DFT results

According to r²SCAN, the Hf-W-Fe compound Hf3WFe8 (R3m, no. 160) has a normalized volume derivative of the magnetic moment, (V/M)(dM/dV) of 1.16 and a bulk modulus under hydrostatic loading of 169 GPa.

According to r²SCAN, MnPt6Zn5 (Cmmm) has an enthalpy of formation of -0.65 eV per atom.

According to r²SCAN, Pd8Au2Ge (palladium gold germanide) (C2/m, no. 12) has a reflectance at 450 nm of 56 %, a reflectance at 550 nm of 62 %, a reflectance at 633 nm of 65 % and a reflectance at 650 nm of 66 %.

At the r²SCAN level, the La-Cu-Zn compound La2Cu4Zn5 (Fmmm, no. 69) shows a reflectance at 450 nm of 53 %, a reflectance at 550 nm of 56 %, a reflectance at 633 nm of 59 % and a reflectance at 650 nm of 59 %.